Computed values

DD-r²SCAN predicts that Cr on Al's site in α-Al2O3 (space group R-3c) (in its lowest form at each charge) (remark: the supercell may bias an open shell's anisotropy; not checked against measurements) has a lowest principal elastic dipole moment at charge 0 (positive sign: defect expands the lattice) of 5.3 eV, a P2 (q = 0), elastic dipole tensor eigenvalue with P1 ≤ P2 ≤ P3 (positive for expansion) of 5.9 eV and a maximum eigenvalue of the elastic dipole tensor Pij for q = 0 (positive = expansive) of 5.9 eV. DD-r²SCAN predicts that interstitial O next to interstitial O in bixbyite In2O3 (space group Ia-3) (in its lowest form at each charge) (remark: the supercell may bias an open shell's anisotropy; not checked against measurements) has a lowest eigenvalue of the elastic dipole tensor in charge state +1, with the Fermi level at the VBM (positive for lattice expansion) of 13.9 eV, an elastic dipole P_mid (intermediate eigenvalue, positive for outward expansion of the crystal), charge +1, EF = VBM of 20.1 eV and a largest principal elastic dipole component, q = +1, Fermi level referenced to and set at the VBM (positive sign for lattice dilation) of 26.0 eV. RPBE predicts that Ti_{Mo} in alpha-molybdenum disilicide (space group I4/mmm) (remark: not checked against measurements) has a minimum principal component of the elastic dipole tensor (positive = expansive) of 0.2 eV, a middle principal value of the elastic dipole tensor Pij (positive = expands the crystal) of 0.2 eV and a largest principal value of the elastic dipole tensor (positive for lattice expansion) of 6.2 eV. r²SCAN predicts that v_{O}-v_{O} in o-hafnia (space group Pca21) (in its lowest form at each charge) (remark: the pair may not be bound; not checked against measurements) has a lowest eigenvalue of the elastic dipole tensor in charge state +4, with the Fermi level at the VBM (positive for lattice expansion) of -5.1 eV, an elastic dipole P_mid (intermediate eigenvalue, positive for outward expansion of the crystal), charge +4, EF = VBM of -0.4 eV and a largest principal elastic dipole component, q = +4, Fermi level referenced to and set at the VBM (positive sign for lattice dilation) of 7.1 eV. HSE gives O_{i} in C-type yttria (in its lowest form at each charge) (remark: the supercell may bias an open shell's anisotropy; not checked against measurements) a lowest eigenvalue of the elastic dipole tensor in charge state +1, with the Fermi level at the VBM (positive for lattice expansion) of 4.3 eV, an elastic dipole P_mid (intermediate eigenvalue, positive for outward expansion of the crystal), charge +1, EF = VBM of 7.9 eV and a largest principal elastic dipole component, q = +1, Fermi level referenced to and set at the VBM (positive sign for lattice dilation) of 13.1 eV. r²SCAN predicts that F on O's site next to a vacancy of Si in alpha-quartz SiO2 (space group P3221) (in its lowest form at each charge) (remark: depends on the cell's size; not checked against measurements) has a lowest eigenvalue of the elastic dipole tensor in charge state -1, with the Fermi level at the VBM (positive for lattice expansion) of -14.3 eV, an elastic dipole P_mid (intermediate eigenvalue, positive for outward expansion of the crystal), charge -1, EF = VBM of 4.4 eV and a largest principal elastic dipole component, q = -1, Fermi level referenced to and set at the VBM (positive sign for lattice dilation) of 7.1 eV. r²SCAN gives C_{N}-Ge_{Al} in AlN (aluminum nitride) (in its lowest form at each charge) (remark: not checked against measurements) a lowest principal elastic dipole moment at charge 0 (positive sign: defect expands the lattice) of 5.0 eV, a P2 (q = 0), elastic dipole tensor eigenvalue with P1 ≤ P2 ≤ P3 (positive for expansion) of 5.3 eV and a maximum eigenvalue of the elastic dipole tensor Pij for q = 0 (positive = expansive) of 6.0 eV. DD-r²SCAN gives C_{O}-N_{O} in m-zirconium dioxide (in its lowest form at each charge) (remark: not checked against measurements) a lowest eigenvalue of the elastic dipole tensor in charge state +1, with the Fermi level at the VBM (positive for lattice expansion) of -4.6 eV, an elastic dipole P_mid (intermediate eigenvalue, positive for outward expansion of the crystal), charge +1, EF = VBM of 2.4 eV and a largest principal elastic dipole component, q = +1, Fermi level referenced to and set at the VBM (positive sign for lattice dilation) of 5.0 eV. HSE predicts that Al_{Hf} in monoclinic HfZrO4 (HZO) (space group Pc) (an ordered alloy, in its lowest form at each charge) (remark: not checked against measurements) has a lowest eigenvalue of the elastic dipole tensor in charge state -1, with the Fermi level at the VBM (positive for lattice expansion) of -7.0 eV, an elastic dipole P_mid (intermediate eigenvalue, positive for outward expansion of the crystal), charge -1, EF = VBM of -5.4 eV and a largest principal elastic dipole component, q = -1, Fermi level referenced to and set at the VBM (positive sign for lattice dilation) of 3.2 eV. DD-r²SCAN gives N_{O}-v_{O} in monoclinic InGaZnO4 (IGZO) (space group P2/m) (with its cations ordered, in its lowest form at each charge) (remark: not checked against measurements) a lowest eigenvalue of the elastic dipole tensor in charge state +1, with the Fermi level at the VBM (positive for lattice expansion) of 1.4 eV, an elastic dipole P_mid (intermediate eigenvalue, positive for outward expansion of the crystal), charge +1, EF = VBM of 2.0 eV and a largest principal elastic dipole component, q = +1, Fermi level referenced to and set at the VBM (positive sign for lattice dilation) of 8.8 eV. r²SCAN predicts that Mg_{Si}-v_{N} in β-silicon nitride (in its lowest form at each charge) (remark: not checked against measurements) has a lowest eigenvalue of the elastic dipole tensor in charge state +1, with the Fermi level at the VBM (positive for lattice expansion) of 13.0 eV, an elastic dipole P_mid (intermediate eigenvalue, positive for outward expansion of the crystal), charge +1, EF = VBM of 14.3 eV and a largest principal elastic dipole component, q = +1, Fermi level referenced to and set at the VBM (positive sign for lattice dilation) of 23.1 eV. RPBE predicts that Pd_{Ti} in C54 titanium disilicide (space group Fddd) (remark: not checked against measurements) has a minimum principal component of the elastic dipole tensor (positive = expansive) of -2.4 eV, a middle principal value of the elastic dipole tensor Pij (positive = expands the crystal) of -0.1 eV and a largest principal value of the elastic dipole tensor (positive for lattice expansion) of 1.8 eV.